DFT results

Formula  Symmetry  System  Method  Electron work function [eV]
YSc3Ni4  R-3m, rhombohedral  (10-10) surface, slab thickness = 5.1 Å  r²SCAN+rVV10  3.38